Simulation summary

compound; symmetry; system; theory; remark; result
SiHCl3* → SiHCl2* + Cl* on Si-terminated CoSi2(111) with 16.1 Si/nm² preadsorbed; -; surface cell area 1.12 nm²; harmonic transition-state theory on optB88-vdW//rev-vdW-DF2; the same calculation in rev-vdW-DF2 missed its lab check on clean surfaces' barriers; "log10(k_f/s⁻¹) at 200 °C 5.7; log10(k_f/s⁻¹) at 300 °C 6.8; log10(k_f/s⁻¹) at 400 °C 7.7; log10 of the site-normalized backward rate constant in s⁻¹ at unit coverages, 300 °C -0.3; log10 of the probability of reaction per surface impingement from the gas at 300 °C -5.4"
exchange reaction RuHCl(CO)3(g) + AlH3(g) → RuH2(CO)3(g) + AlH2Cl(g); -; -; PBE0-D3(BJ)//ωB97X-D3(BJ); not checked against measurements; enthalpy change of the reaction at 298 K -72.6 kJ/mol
Ga dangling bond (backed by three N) with added SH near the interface of Al2SiO5 on GaN(0001); -; 0.8 Å from the Al2SiO5/Ga-face GaN(0001) interface (interface 1), on the GaN side; HISS; "one site in one model; a metastable level in HSE06; a lower structure may be missing; the passivant also bonds to other atoms; a nearby site is lower; a lower state of another sort isn't counted; its depth differs with its charge; the same calculation in HSE06 missed its lab check"; trap energy E_T − E_V for the +1/0 transition, with respect to the GaN valence band 1.44 eV
zinc-blende BAs; -; copper on the boron site, M_tot = 1 μ_B at q = -1, M_tot = 0 μ_B at q = -2; r2SCAN; such values missed their lab check; "reorganisation energy λ for q = -1, starting at the q = -2 equilibrium geometry 0.07 eV; Huang–Rhys factor in charge state -1, starting from the geometry of charge state -2 3.0; effective mode energy in charge state -1, one-dimensional -1/-2 configuration coordinate 23 meV; reorganisation energy λ for q = -2, starting at the q = -1 equilibrium geometry 0.08 eV; Huang–Rhys factor in charge state -2, starting from the geometry of charge state -1 3.3; effective mode energy in charge state -2, one-dimensional -1/-2 configuration coordinate 24 meV"
SiO2 on the polar faces of GaN; -; "interstitial H (charge +1; 0.1 Å into the amorphous SiO2 from the interface at the N face (000-1) of GaN; nearest its centre are H at 0.0 Å, N at 1.0 Å and O at 2.3 Å) in a stack"; PBEsol on HSE06 geometries; "atoms' shifts narrowly missed their lab check; one small model of the interface"; "initial-state shift in the 1s binding energy of one nitrogen atom caused by the defect centered 1.0 Å away 0.08 eV; initial-state shift in the 1s binding energy of one oxygen atom caused by the defect centered 2.3 Å away 0.00 eV; initial-state shift in the 1s binding energy of one oxygen atom caused by the defect centered 2.4 Å away 1.13 eV; mean initial-state Ga 2p core-electron binding energy shift (ΔCEBE) induced by the defect on 2 atoms lying 2.4 Å from its centre 0.11 eV; initial-state shift in the 2p binding energy of one gallium atom caused by the defect centered 2.5 Å away 0.25 eV; initial-state shift in the 2p binding energy of one silicon atom caused by the defect centered 2.7 Å away 0.98 eV"
cubic molybdenum; Im-3m; randomly placed Ge atoms on Mo sites, N_defects/N_sites = 3.0/100; PBEsol; -; "typical nearest-neighbour Ge–Ge separation 5.29 Å; typical separation of Ge from its nearest Mo neighbour 2.72 Å; typical nearest-neighbour Mo–Mo separation 2.68 Å"
HfO2; Pca21; Sc on Hf's site next to Ta on Hf's site, charge +1, spin 1/2, about C1 symmetry, nucleus: Hf with 7 O at 2.03 to 2.26 Å, 2.24 Å from the atom with the most spin; DD-PBE0 on HSE06 geometries; "the electron may be partly the host's own; the isotropic part lacks core polarization"; "isotropic hyperfine coupling constant of ¹⁷⁷Hf -14.4 MHz; axial part (A∥ − A_iso)/2 of the ¹⁷⁷Hf hyperfine tensor 0.27 MHz"
the reaction Ni(tmeda)Cl2(g) + 11 AlH(CH3)2(g) → NiAl3(s) + 6 Al(CH3)3(g) + 2 Al(CH3)2Cl(g) + tmeda(g) + 11/2 H2(g); -; tmeda: tetramethylethylenediamine; rev-vdW-DF2; this method missed its lab check, putting depositions too far uphill; "ΔE_el for the reaction -8.37 eV; ΔG_rxn (200 °C, each gas at 1 bar) -8.89 eV; ΔG_rxn (300 °C, each gas at 1 bar) -9.03 eV; ΔG_rxn (400 °C, each gas at 1 bar) -9.16 eV"
amorphous Ga-Zn mixed oxide with a molar Ga-to-Zn ratio of 5:1; -; "O atom (bonded to 2 Ga and 1 Zn; to 3 Ga without the defect; 3.43 Å from the defect) at interstitial H (charge -1; as a hydroxyl; nearest metals Ga at 2.4 Å, Zn at 2.5 Å, Zn at 2.5 Å, Ga at 2.6 Å and Ga at 2.7 Å)"; r2SCAN; "not checked against measurements; a learned potential made the glass; metals trap two of the electrons; includes a lasting rearrangement of the glass; without the cell's charged background, about 0.2 eV higher per unit of positive charge; with the core hole its sign may differ"; "initial-state oxygen 1s core-electron binding energy minus its mean value in the film without defects 0.05 eV; change in the atom's initial-state O 1s binding energy on introducing the defect -0.17 eV"
amorphous In-Zn oxide (In:Zn = 1:3); -; "O atom (bonded to 1 In and 3 Zn; 3.87 Å from the defect) at an O vacancy holding two H (charge 0; as two H on metals; the missing O was bonded to 1 In and 3 Zn; nearest metals In at 2.0 Å, Zn at 2.1 Å, Zn at 2.1 Å, Zn at 2.3 Å and In at 3.3 Å)"; HSE06 on r²SCAN geometries; "such values missed their lab check; a learned potential made the glass"; C_Q (e²qQ/h) of ¹⁷O -2.07 MHz
NbAl3; I4/mmm; D022 structure, in hydrostatic tension; r2SCAN; -; lowest vibrational frequency of a small supercell at 12% average linear strain (rigid translations removed, imaginary shown as negative) 1.72 THz
cubic yttrium oxide; -; H(i), spin-polarized, total moment 0 μB at charge state +1 and 1 μB at charge state 0; HSE06; "one charge is never the lowest (negative U); the host also self-traps holes; such energies were too low in their lab check"; vertical luminescence energy for valence-band hole capture, initial defect charge 0 3.73 eV
α-germanium selenide; -; Bi(Se); HSE06; this charge state isn't settled; "nearest-neighbour distance d_NN of Bi (neighbour: Ge), charge +2 2.77 Å; bismuth displacement from the lattice site in the +2 charge state 0.66 Å"
H loss from adsorbed SiH3Cl to give SiH2Cl* and H* on Ni/Si-terminated NiSi(111) with 7.8 atoms/nm² of predeposited Ni; -; surface cell area 1.16 nm²; harmonic transition-state theory on RPBE//rev-vdW-DF2; "an adsorbed state may be short-lived; it may split as it lands; the saddle is mainly another motion than the bond's breaking"; "log10(k_f/s⁻¹) at 200 °C 13.0; log10(k_f/s⁻¹) at 300 °C 13.1; log10(k_f/s⁻¹) at 400 °C 13.1"
alpha-cristobalite SiO2 (101) surface, single silanol coverage 4.9 /nm²; -; "reaction O-GaCl2* + H → O-GaCl* + HCl (ligand's removal by a hydrogen atom; following O-H* + GaCl3 → O-GaCl2* + HCl; the grafted Ga is bonded to one O and one OH of the surface), 1.63 nm² surface cell"; rev-vdW-DF2//r²SCAN+rVV10; not checked against measurements; "reactant adsorption energy (negative if bound) -0.09 eV; reaction energy with both reactants and products at infinite separation -0.33 eV; E_rxn with the gaseous product still adsorbed, relative to the separated reactants -0.69 eV; product desorption energy 0.37 eV"
interstitial nitrogen in the subsurface region of stepped Rh(211); -; 1.4 nitrogen atoms per nm², in the most stable of the sites lying 2.15 to 4.3 Å under the surface; BEEF-vdW on rescaled rev-vdW-DF2 geometries; the same calculation in rev-vdW-DF2 missed its lab check on pure metals; "reaction energy ΔE for NH3(g) → absorbed N + 3/2 H2(g) (ΔE < 0 exothermic) 2.60 eV; energy relative to the adsorbed state N* 2.29 eV"